Simulation summary

| Compound | Space group | System | Method | Remark | log₁₀ solubility of Br (Br/host atomic ratio) at 100 °C | log₁₀ solubility of Br (Br/host atomic ratio) at 400 °C | log₁₀ solubility of Br (Br/host atomic ratio) at 800 °C |
|---|---|---|---|---|---|---|---|
| Mo | Im-3m | Br trapped at a vacancy, vacancies in equilibrium, under 1 bar each of HBr and H2, if no compound forms | PBEsol on rescaled r2SCAN geometries | not checked against measurements | -47.8 | -28.4 | -19.3 |
| CuAl2 | I4/mcm | interstitial Br, under 1 bar each of HBr and H2, if no compound forms | r2SCAN+rVV10 on rescaled r2SCAN geometries | not checked against measurements; the small cell strains the interstitial, raising its energy | -45.9 | -27.9 | -19.5 |
| NiAl | Pm-3m | interstitial Br, under 1 bar each of HBr and H2, if no compound forms | RPBE on rescaled r2SCAN geometries | not checked against measurements; the small cell strains the interstitial, raising its energy | -109.7 | -62.9 | -41.2 |
| Ru | P6_3/mmc | Br at an interstitial site (Br_{i}), in 1 bar HBr + 1 bar H2, provided no compound precipitates | PBEsol on rescaled r2SCAN geometries | not checked against measurements; the small cell strains the interstitial, raising its energy | -139.9 | -80.1 | -52.3 |
| Rh | Fm-3m | Br at an interstitial site (Br_{i}), at 1 bar Br2, assuming no compound formation | r2SCAN | not checked against measurements; the small cell strains the interstitial, raising its energy | -100.9 | -58.3 | -38.5 |
| TiSi2 | Fddd | interstitial Br, Br takes a site of Si and pushes that atom out, under 1 bar of Br2, if no compound forms | PBEsol on rescaled r2SCAN geometries | not checked against measurements | -57.4 | -34.0 | -23.1 |